First-principles data

RPBE//rev-vdW-DF2 predicts that Ir(acac)2(ads) + O(ads) → Ir(acac)(ads) + CH$_{3}$C(O)$_{2}$CHC(CH$_{3}$)O(ads) on Ir(100) (acac: acetylacetonate) (remark: the saddle is only one stage's, and another may be higher; the barrier may be too low, as DFT didn't follow the whole path; the barrier may be far too high, as the path may not begin at the reactant's lowest pose; DFT didn't follow the whole path; the saddle is mainly another motion than the bond's breaking) has a barrier height from the separately adsorbed reactants of 1.30 eV. optB88-vdW//rev-vdW-DF2 gives the reaction H$_{2}$O* + Cl* → HCl* + OH* on Mo(110) precovered with 8.9 Cl per nm² (periodic surface cell of 1.12 square nanometres) (remark: the same calculation in rev-vdW-DF2 missed its lab check on clean surfaces' barriers; the layer rearranges into a higher form than its reference, and a lower one may exist) a barrier height from the separately adsorbed reactants of 0.55 eV and an E$_{a}$,rev (from separately adsorbed products) of 0.76 eV. optB88-vdW//rev-vdW-DF2 gives the elementary step CHCHCCH(O)CH$_{2}$CH$_{2}$CCH* + O* → CHCHCCH(O)CH$_{2}$CH$_{2}$CC* + OH* on Rh(100) (remark: the same calculation in rev-vdW-DF2 missed its lab check) a barrier height from the separately adsorbed reactants of 1.25 eV.